Calculated properties

crystal  system  method  result
the first transition state in the aqueous cleavage of the Si-N bond of Si(OH)3-NHSi(OH)3 (a cluster model of silicon nitride) by water  3 further explicit waters, in pure water, associative path; at this point: Si-O forms  B3LYP-D4/C-PCM  Si-N bond distance (bond to the leaving group) 1.857 Å; imag. freq. (abs. value) 119 cm⁻¹; internuclear distance of the nascent Si–O bond 2.398 Å; angle between the incoming and leaving groups at the reaction center 178 degrees
Si(NH2)3-N(CH3)SiH3 cluster model of SiCN in the second intermediate state of silicon–nitrogen bond scission by HF2⁻ in water  3 further explicit waters, etchant at 1 mol/L, associative path; at this point: adduct  B3LYP-D4/C-PCM  Si-N bond distance (bond to the leaving group) 2.031 Å; Si–F bond distance (new bond) 1.712 Å; ∠(new ligand–central atom–leaving group) 177 degrees